First-principles data

Ca₄Cl₃FAt₄ (I-42m, No. 121) by r2SCAN+rVV10+SOC → volume 30.0 Å³/atom
Al8P7As (P3m1) by DFT-PBEsol → volume 20.7 Å³/atom
La₂MnCoSi₆ (Amm2, No. 38), -2.25% (001) biaxial strain, out-of-plane dimension fixed by DFT-PBEsol → lowest optical phonon at the zone centre (negative if imaginary) 114.8 cm⁻¹
Al4PN2Sb (P-4m2) by DFT (LDA) → density of states within about 0.2 eV of the Fermi level 0.209 states/eV per atom